First-principles data

Task: estimate the harmonic transition-state theory on optB88-vdW//rev-vdW-DF2 result for the surface reaction AlClF2_ads → AlF2_ads + Cl_ads on IrAl(110), Al/Ir termination (remark: the same calculation in rev-vdW-DF2 missed its lab check on barriers; an earlier saddle may be higher).
Answer: log10 k_fwd (s⁻¹) at 200 °C 7.6, log10 k_fwd (s⁻¹) at 300 °C 8.6, log10 k_fwd (s⁻¹) at 400 °C 9.2, log10 of the reverse rate constant in s⁻¹ at 300 °C, per site at unit coverages 9.6 and log₁₀ of the surface reaction probability per collision from the gas phase at 300 °C 0.0

Task: estimate the optB88-vdW//rev-vdW-DF2 result for the dissociation of adsorbed Ru(C2H5)Cl(CO)3 into adsorbed RuCl(CO)3 and C2H5 on the Al-terminated RuAl(100) surface (remark: this method puts whole depositions too far uphill).
Answer: reaction energy for separately adsorbed reactants and products -0.74 eV

Task: estimate the r²SCAN result for Si dangling-bond defect of the Si_2O≡Si type near the interface of Al2O3 on Si(001) (0.6 Å into the Si from interface 1, the upper (001) face of Si against Al2O3, total charge 0, reaction: Si• + H2 → Si-H + H) (remark: one path at one site in one model; the released atom ends up bonded, not free; may include a change elsewhere in the stack; the same calculation in HSE06 missed its lab check).
Answer: activation barrier in the forward direction 0.85 eV

Q: What does PBEsol ΔSCF on r2SCAN geometries give for a pair made of a W-for-In substitution and an O interstitial in bixbyite diindium trioxide (charge +3, on the In site with 6 O at 2.13 to 2.23 Å, atom: O with 1 O at 1.47 Å, 1 W at 2.02 Å and 1 In at 2.23 Å, part of the defect) (remark: such values missed their lab check; less sure, as charge may have moved towards the hole)?
A: The O 1s core-electron binding energy shift (ΔCEBE) relative to the pristine lattice is 3.66 eV.